Calculated properties

thermal ALD of CoSi on Co/Si-terminated CoSi(100) from Co(CH2CHCH2)(CO)3, then Si3H8 (doses: 10 Pa for 2 s then 100 Pa for 10 s, with 5 s purges) was studied in a mean-field microkinetic model on RPBE//rev-vdW-DF2 (worse than guessing on published processes) (remark: this model missed its lab check; growth from the precursor alone may be false; the model has no sink for the precursor's carbon, so any that stays limits growth; no growth of CoSi, with solid C favoured; that may be false, as this functional puts deposition too far uphill), where its net Co growth per cycle (200 °C) equals 0.072 atoms/nm² and its net Si growth per cycle (200 °C) equals 0.14 atoms/nm².